We ran MACE-MPA-0 (machine-learned potential) on tetragonal Ge1 Hf1 O8 Si1 Sn1 (I-4m2) and found that its enthalpy of formation is -2.50 eV atom⁻¹.
When ScBiSb2Te6 (Pm) is calculated with r²SCAN+rVV10 (remark: doubtful: it includes the strain energy of another functional's geometry), the enthalpy of formation is -0.48 eV atom⁻¹.
When monoclinic As2 In8 P3 Sb3 (Pm) is calculated with PET-OMAD-S (machine-learned potential), the enthalpy of formation is -0.12 eV atom⁻¹.
We ran revPBE on WGeSi (I4mm) (remark: doubtful: it includes the strain energy of another functional's geometry) and found that its enthalpy of formation is -0.08 eV atom⁻¹.
We ran LDA on monoclinic Nb1 Si4 Ti1 (P2_1/m) (remark: doubtful: it includes the strain energy of another functional's geometry) and found that its enthalpy of formation is -0.57 eV atom⁻¹.
We ran MACE-MPA-0 (machine-learned potential) on triclinic C2 N1 Nb1 Ta5 (P1) and found that its enthalpy of formation is -0.67 eV atom⁻¹.
When rhombohedral Ag1 Na1 O6 Ti1 W1 (R3) is calculated with PBEsol, the enthalpy of formation is -2.14 eV atom⁻¹.
We ran PBE on monoclinic As4 Ca4 Ga1 Li1 (Cm) and found that its enthalpy of formation is -1.00 eV atom⁻¹.
We ran PBEsol on rhombohedral Hf1 N5 Ti2 Zr2 (R-3m) and found that its enthalpy of formation is -1.93 eV atom⁻¹.
When orthorhombic Rh3 Ti2 Zn3 (Fmmm) is calculated with PBEsol, the enthalpy of formation is -0.52 eV atom⁻¹.
When a sheet of monoclinic S8 Sn3 Zr1 (C2/m) (1-layer-thick film) is calculated with rev-vdW-DF2, the enthalpy of formation is -0.70 eV atom⁻¹.
We ran PBEsol on Cu2ZnSnSe2S2 (P1) and found that its enthalpy of formation is -0.43 eV atom⁻¹.
When trigonal C1 N1 Nb1 V1 (P3m1) is calculated with SevenNet-0 (machine-learned potential), the enthalpy of formation is -0.55 eV atom⁻¹.
We ran r2SCAN on orthorhombic Co1 Fe2 (Fmmm) (remark: doubtful: it includes the strain energy of another functional's geometry) and found that its enthalpy of formation is -0.10 eV atom⁻¹.
We ran RPBE on hexagonal Ni3 Sn1 (P6_3/mmc) (remark: doubtful: it includes the strain energy of another functional's geometry) and found that its enthalpy of formation is -0.13 eV atom⁻¹. When it is measured, the formation enthalpy is -24.6 kcal/mol (MgCd3 type, 298 K).
We ran PET-OMat-S (machine-learned potential) on Cr2PAs (Pmn21) and found that its enthalpy of formation is -0.34 eV atom⁻¹.
We ran PBEsol on monoclinic Ge2 Sb2 Te5 (Cm) and found that its enthalpy of formation is -0.06 eV atom⁻¹. As measured, Ge2 Sb2 Te5 (layered tetradymite-like, P-3m1) has a formation enthalpy of -96.16 kJ/mol (298 K, silver-saturated, extrapolated from 455-505 K, EMF of galvanic cells).
We ran SevenNet-l3i5 (machine-learned potential) on tetragonal C5 Nb1 Ta4 (I4/mmm) and found that its enthalpy of formation is -0.61 eV atom⁻¹.
When orthorhombic Al2 In1 N4 Y1 (Cmmm) is calculated with LDA (remark: doubtful: it includes the strain energy of another functional's geometry), the enthalpy of formation is -0.98 eV atom⁻¹.
We ran PBEsol on NaLiV2O6 (C2/c) and found that its enthalpy of formation is -2.39 eV atom⁻¹.
When B2 NiAl (Pm-3m) is calculated with revPBE (remark: doubtful: it includes the strain energy of another functional's geometry), the enthalpy of formation is -0.65 eV atom⁻¹. In the lab, NiAl (Pm-3m) shows a formation enthalpy of -118 kJ/mol.
When rhombohedral Ag1 F4 La1 (R-3m) is calculated with SevenNet-l3i5 (machine-learned potential), the enthalpy of formation is -3.10 eV atom⁻¹.
We ran PET-OMAD-S (machine-learned potential) on a sheet of hexagonal S1 Se1 Zr1 (P6_3mc) (1-layer-thick film) (remark: doubtful: it includes the strain energy of another functional's geometry) and found that its enthalpy of formation is -1.32 eV atom⁻¹.
When anhydrite (CaSO4) (Cmcm) is calculated with SevenNet-0 (machine-learned potential), the enthalpy of formation is -2.24 eV atom⁻¹. As measured, it has a formation enthalpy of -1425.2 kJ/mol, or -2.4619 eV/atom (single crystal, 298 K).